We ran rVV10 on MgZrCo4 (space group F-43m) and found that its density of states within about 0.4 eV of the Fermi level is 1.209 states/eV per atom, its spin polarisation near the Fermi level is -43.80 %, its shear modulus (Hill average) is 61.57 GPa, its Young's modulus (Hill average) is 162.4 GPa, its elastic constant C11 is 214.5 GPa and its elastic constant C12 is 117.4 GPa.

When PdAl2 (space group Fm-3m, cubic) is calculated with PBEsol, the density of states within about 0.4 eV of the Fermi level is 0.386 states/eV per atom.

We ran r²SCAN on WNi4 (space group Immm, orthorhombic) (remark: doubtful: the average over energy may be far from the value at the Fermi level itself, and can even change the other way) and found that its density of states within about 0.4 eV of the Fermi level is 1.296 states/eV per atom.

When Sc3CuPt (space group P2/m, monoclinic) (m/n superlattice, m = 1, n = 1) is calculated with LDA, the density of states within about 0.4 eV of the Fermi level is 0.963 states/eV per atom.

When CaCoSn (space group P4/nmm, tetragonal) is calculated with PBEsol, the density of states within about 0.4 eV of the Fermi level is 0.813 states/eV per atom, the spin polarisation near the Fermi level is 4.36 % and the largest spin moment on one atom is 0.582 μB.

When BaSrAg4Pd2 (space group Amm2, orthorhombic) (m/n superlattice, m = 1, n = 1) is calculated with r²SCAN, the density of states within about 0.4 eV of the Fermi level is 0.348 states/eV per atom.

When Fe2CoNi2Ir7 (space group Cmm2) (2 + 2 superlattice) is calculated with HSE06, the density of states within about 0.4 eV of the Fermi level is 0.570 states/eV per atom, the spin polarisation near the Fermi level is 6.67 % and the largest spin moment on one atom is 3.472 μB.

When Rh4Co2Al3Pt3 (space group Cmmm, orthorhombic) (m/n superlattice, m = 1, n = 1) is calculated with PBEsol, the density of states within about 0.4 eV of the Fermi level is 1.043 states/eV per atom, the spin polarisation near the Fermi level is -28.87 % and the largest spin moment on one atom is 1.373 μB.

When TiTa (space group Pmmn, orthorhombic) is calculated with optB88-vdW, the density of states within about 0.4 eV of the Fermi level is 1.438 states/eV per atom.

When Mo4IrRhCo2 (space group P4/nmm, tetragonal) (m/n superlattice, m = 2, n = 2) is calculated with LDA, the density of states within about 0.4 eV of the Fermi level is 0.748 states/eV per atom.

We ran N12 on PdPtSi (space group P4/nmm) and found that its density of states within about 0.4 eV of the Fermi level is 0.219 states/eV per atom.

When NbPt (space group Pmma) is calculated with vdW-DF-cx, the density of states within about 0.4 eV of the Fermi level is 0.829 states/eV per atom.

When NbSeS (space group R3m) (4 + 4 superlattice) is calculated with HSE12, the density of states within about 0.4 eV of the Fermi level is 0.575 states/eV per atom.

When MgCoNiIn (space group F-43m) is calculated with PBEsol, the density of states within about 0.4 eV of the Fermi level is 0.670 states/eV per atom, the spin polarisation near the Fermi level is -3.61 % and the largest spin moment on one atom is 0.259 μB.

When Pt2B (space group P6_3/mmc, hexagonal) is calculated with r²SCAN, the density of states within about 0.4 eV of the Fermi level is 0.490 states/eV per atom.

When Nb2Ta2Co6AgIr (space group R3m, rhombohedral) (m/n superlattice, m = 2, n = 2) is calculated with r2SCAN+rVV10, the density of states within about 0.4 eV of the Fermi level is 0.896 states/eV per atom, the spin polarisation near the Fermi level is -7.87 % and the largest spin moment on one atom is 1.810 μB.

When PdPtTe2 (space group P-3m1, trigonal) (m/n superlattice, m = 3, n = 3) is calculated with PBEsol (remark: doubtful: the k-mesh, or the interpolation on it, may be too coarse), the density of states within about 0.4 eV of the Fermi level is 0.540 states/eV per atom.

When Zn2CrWN4 (space group P3m1, trigonal) (m/n superlattice, m = 2, n = 2) is calculated with WC, the density of states within about 0.4 eV of the Fermi level is 0.133 states/eV per atom.

When Co2Al2Ga (space group P-3m1, trigonal) is calculated with r²SCAN, the density of states within about 0.4 eV of the Fermi level is 0.715 states/eV per atom.

When Ca2Pd4SnGeSi2 (space group P4mm, tetragonal) (m/n superlattice, m = 1, n = 1) is calculated with optB88-vdW, the density of states within about 0.4 eV of the Fermi level is 0.507 states/eV per atom.

When WFeCo4 (space group F-43m) is calculated with PBEsol, the density of states within about 0.4 eV of the Fermi level is 1.335 states/eV per atom, the spin polarisation near the Fermi level is -46.58 % and the largest spin moment on one atom is 2.441 μB.

We ran PBEsol on VPt2Ga (space group P6_3/mmc, hexagonal) and found that its density of states within about 0.4 eV of the Fermi level is 1.135 states/eV per atom, its spin polarisation near the Fermi level is 19.73 % and its largest spin moment on one atom is 0.247 μB.

We ran AM05 on η-AuSn4 (space group Ccce, orthorhombic) and found that its density of states within about 0.4 eV of the Fermi level is 0.446 states/eV per atom.

When ordered Cd0.5Hg0.5Se (space group R-3m, rhombohedral) is calculated with r2SCAN+rVV10, the density of states within about 0.4 eV of the Fermi level is 0.381 states/eV per atom.

We ran LDA+SOC on RhAl4 (space group I4/m, tetragonal) (remark: doubtful: the average over energy may be far from the value at the Fermi level itself, and can even change the other way) and found that its density of states within about 0.4 eV of the Fermi level is 0.386 states/eV per atom.

We ran PBEsol on NbMoCN (space group P-3m1, trigonal) (m/n superlattice, m = 2, n = 2) and found that its density of states within about 0.4 eV of the Fermi level is 0.527 states/eV per atom.

When PdAg2Se (space group Cmcm) is calculated with PBEsol, the density of states within about 0.4 eV of the Fermi level is 0.191 states/eV per atom.

We ran HSE06+D3(BJ) on ZrSnS2TeSe (space group Pm, monoclinic) (m/n superlattice, m = 2, n = 2) and found that its density of states within about 0.4 eV of the Fermi level is 0.135 states/eV per atom.

When InBi (space group P2_1/m, monoclinic) (m/n superlattice, m = 2, n = 2) is calculated with PBEsol (remark: doubtful), the density of states within about 0.4 eV of the Fermi level is 0.348 states/eV per atom.

We ran PBEsol on Pt4CuAuIn2 (space group P4/nmm, tetragonal) (m/n superlattice, m = 2, n = 2) and found that its density of states within about 0.4 eV of the Fermi level is 0.309 states/eV per atom.

When TaZn3 (space group P-6m2) is calculated with AM05, the density of states within about 0.4 eV of the Fermi level is 0.512 states/eV per atom.

We ran r2SCAN+rVV10 on Ti4CdAu (space group P4/mmm, tetragonal) (m/n superlattice, m = 1, n = 1) and found that its density of states within about 0.4 eV of the Fermi level is 0.761 states/eV per atom.